{"formula": "PtSc2B6", "sg": "#55", "xc": "r²SCAN", "mean interband ε2 from 800 to 2500 nm": 35}